DFT results

When Co$_8$P$_8$Te$_5$Se$_3$ (space group P1) (biaxially strained by -3% in the (001) plane) is calculated with HSE06 hybrid DFT, the effective mass of electrons is 1.08 m0.
When BTe$_3$O$_3$F$_{15}$ (space group P6$_3$/m) (biaxially strained by -1.5% in the (0001) plane) is calculated with r2SCAN meta-GGA, the effective mass of electrons is 1.13 m0.
We ran DFT (PBEsol) on Cs$_2$BaCd$_2$Te$_4$ (space group C2/m) and found that its effective mass of electrons is 0.21 m0.
We ran BLYP on Ba3As2S8 (space group P-3m1) and found that its effective mass of electrons is 0.40 m0.
When CaTiSeO6 (space group P-31c) is calculated with MGGAC, the effective mass of electrons is 1.17 m0.
When Rb2CaSnTe4 (space group I-42m) is calculated with HSE06 hybrid DFT, the effective mass of electrons is 0.45 m0.
When lithium tetraselenophosphate (space group Pmn2$_1$) (biaxially strained by -0.8% in the (010) plane) is calculated with HISS (remark: doubtful), the effective mass of electrons is 0.61 m0.
When barium chromate (space group I4$_1$/a) (ε_[100] = -1%, uniaxial) is calculated with TM, the effective mass of electrons is 3.16 m0.
We ran r2SCAN meta-GGA on RbKSrCr$_2$O$_8$ (space group R3m) and found that its effective mass of electrons is 2.98 m0.
We ran HSEsol on C18H16S2 (space group P21/c) (at 1.5 GPa) and found that its effective mass of electrons is 2.37 m0.
When PtS2Cl6 (space group P-1) is calculated with r²SCAN+D3(BJ) (remark: doubtful), the effective mass of electrons is 0.83 m0.
We ran r2SCAN meta-GGA on silver gallium sulfide (space group R3m) and found that its effective mass of electrons is 0.31 m0.
When silica (space group P6$_3$22) (ε_[1$\bar{1}$00] = -3%, uniaxial) is calculated with HSE06 hybrid DFT (remark: doubtful: the cells may differ in a second way, such as a distortion that only some of them made, so their differences needn't come from the stated change), the effective mass of electrons is 0.56 m0. As measured, SiO2 (amorphous) has an electron mass of 0.5 m_e (film, tunnelling effective mass, thermally grown thin oxide, Fowler-Nordheim tunnelling).
When gallium dibromide (space group Cm) (using the GaI$_2$ cell parameters) is calculated with HSE06 hybrid DFT (remark: doubtful), the effective mass of electrons is 1.00 m0.
When CsAcSe2 (space group P63/mmc) is calculated with HSEsol, the effective mass of electrons is 0.51 m0.
We ran rVV10 on C$_7$H$_7$IN$_2$O (space group P$\bar{1}$) (remark: doubtful) and found that its effective mass of electrons is 3.13 m0.
We ran HSE06 hybrid DFT on Na$_3$SbF$_6$ (space group R3) and found that its effective mass of electrons is 1.11 m0.
When LiSr2AuO4 (space group P4/mmm) (+2% biaxial strain in the (001) plane, other dimensions held) is calculated with WC, the effective mass of electrons is 0.97 m0.
We ran vdW-DF-cx on Sr2Bi2O7 (space group C2/m) and found that its effective mass of electrons is 0.46 m0.
When CaBeAsH (space group P3m1) (using the CaBePH cell parameters) is calculated with TASK, the effective mass of electrons is 0.51 m0.
When GaSiO$_3$ (space group P$\bar{3}$1m) (under +2.25% shear between [1$\bar{1}$00] and [0001]) is calculated with r2SCAN meta-GGA, the effective mass of electrons is 0.41 m0.
We ran vdW-DF-C09 on YAlCO (space group R-3m) and found that its effective mass of electrons is 0.37 m0.
When Cd$_3$Be$_5$S$_4$Se$_4$ (space group P3m1) (P = 4 GPa) is calculated with r²SCAN+D4, the effective mass of electrons is 0.32 m0.
We ran DFT (PBEsol) on Y3AlO6 (space group R3) (at 3 GPa) and found that its effective mass of electrons is 0.56 m0.